Calculations on Bi substituting for Se (next to 3 Cd and 1 Zn) in Cd3Zn5S5Se3 [Pm] (1 in 6) with DFT (PBEsol) (remark: doubtful) yield a net spin magnetic moment per cell of 0.109 μB and a largest atomic spin magnetic moment of 0.025 μB.
With r2SCAN meta-GGA, we obtain for the (110) surface of HfTiCoIn [P4mm, no. 99] (film thickness 8.4 Å) (remark: doubtful) a work function of 4.2 eV.
With TPSS, we obtain for Sc4SnGeO4 [Cmmm, no. 65] (remark: doubtful: it includes the strain energy of another functional's geometry) a formation energy per atom of -2.5 eV/atom.
With r2SCAN+SOC, we obtain for PdAu9Ag2 [P4/mmm] a density of states within about 0.4 eV of the Fermi energy of 0.288 states/eV per atom.